- NiCo2Se4 in C2/m: optPBE-vdW mean density of states in a window of roughly ±0.2 eV centred on E_F 0.609 states/eV per atom
- B2 IrAl in Pm-3m, No. 221, point defect Cr_Al, 1 out of 16: PBEsol+DMFT maximum long-time d-shell magnetic moment in the paramagnetic phase 3.718 μB, largest equal-time local magnetic moment of any d shell 3.894 μB
- AuPd2InSn2, (10-10) film, about 12 Å thick (on the ordered crystal's own axes), with Pb for the outermost Sn: PBEsol (remark: doubtful: the cells may differ in a second way, such as a distortion that only some of them made, so their differences needn't come from the stated change) work function Φ 4.0 eV
- rhombohedral Ti3W4 in R-3m, No. 166: EAM (force field) V/N 17 Å³ per atom
- trigonal GaAl3P2As2 in P3m1, No. 156, (11-20) face, slab thickness = 7.9 Å: HSE06 average nearest-neighbour interatomic distance 2.362 Å, film thickness t from the outermost nuclear positions 6.484 Å, smallest interatomic separation 2.296 Å
- WPtAu in P4/nmm, (100) surface, 9.7 Å film: r²SCAN calculated bandgap energy 0.0 eV
- hexagonal HfZrSnN in P-6m2, No. 187: PBEsol mean density of states in a window of roughly ±0.4 eV centred on E_F 0.436 states/eV per atom
- cubic Ag3AsSe4 in P-43m, No. 215, point defect Ag_As[0], 32-atom supercell: r²SCAN+rVV10 mean density of states in a window of roughly ±0.4 eV centred on E_F 0.500 states/eV per atom
- orthorhombic MnCo5Ga6 in Immm, No. 71, (001) face, slab thickness = 18.0 Å: PBEsol surface energy per unit area 1.6 J m-2
- monoclinic FrGaS2 in C2/c, No. 15, (001) face, slab thickness = 5.4 Å: r²SCAN calculated smallest valence-to-conduction band gap at the same k-point 3.283 eV
- orthorhombic Mn2ZrWO8 in Cmmm, No. 65, (010) face, slab thickness = 3.5 Å: r²SCAN (remark: not the ground state) maximum site-projected spin moment 3.438 μB
- HfPd2Cu in P4/mmm, neutral Pd vacancy, 32-atom cell: r²SCAN mean density of states in a window of roughly ±0.4 eV centred on E_F 0.328 states/eV per atom
- MnFe3PtPd, thin (110)-oriented layer, around 8 Å in thickness, indices relative to the ordered structure's axes, outermost Mn exchanged for Ni: vdW-DF2 (remark: doubtful) net magnetic moment μ 1.2 μB per atom
- tetragonal NbNi2 in I4/mmm, No. 139, (001) face, slab thickness = 3.9 Å: LDA work function Φ 5.2 eV
- monoclinic CsKNa2Te2 in C2/m, No. 12, point defect Pb_Na, 1 out of 8: N12 cell spin magnetic moment 0.925 μB, maximum site-projected spin moment 0.235 μB
- rhombohedral Mg2Pb3S3Se2 in R-3m, No. 166, (11-20) face, slab thickness = 8.0 Å: rSCAN CBM depth below vacuum 3.2 eV
- tetragonal RbTl4AgO2S in P4/mmm, No. 123: MS0 V/N 29 Å³ per atom
- tetragonal MgAg12Sn3 in P4/mmm, No. 123, point defect V_Ag[0] (site 4 of 5), relative to the pure elements, supercell of 32 atoms: BLYP (remark: doubtful: it includes the strain energy of another functional's geometry) formation enthalpy 0.0 eV
- tetragonal Rb2CrCl4 (dirubidium tetrachlorochromate) in I4/mmm, No. 139, (100) face, slab thickness = 5.0 Å: HSE06 (remark: doubtful: it includes the strain energy of another functional's geometry) surface energy per unit area 0.1 J m-2
- cubic YIn3N4 in Pm-3m, No. 221, point defect V_Y[0], 32-atom supercell: r²SCAN average outward displacement of the defect's nearest neighbors 0.063 Å, maximum host-atom displacement 0.067 Å
- trigonal CsGaBiH in P3m1, No. 156: PBEsol Voigt–Reuss–Hill shear modulus 12.80 GPa, isotropic Young's modulus in the Voigt–Reuss–Hill (VRH) scheme 32.43 GPa, C11 54.68 GPa, C12 19.17 GPa, C13 11.88 GPa, C33 27.67 GPa
- tetragonal Sc5PSe4 in I4/m, No. 87, (100) face, slab thickness = 4.3 Å: PBEsol surface energy per unit area 1.0 J m-2
- rutile VO2 in P42/mnm: LDA mean density of states in a window of roughly ±0.2 eV centred on E_F 0.664 states/eV per atom, DOS spin polarization near E_F 51.22 %, maximum site-projected spin moment 0.890 μB
- tetragonal FeRh5Ga4 in P4/mmm, No. 123, (101) face, slab thickness = 11.7 Å: PET-OMat-S (machine-learned potential) surface energy per unit area 2.0 J m-2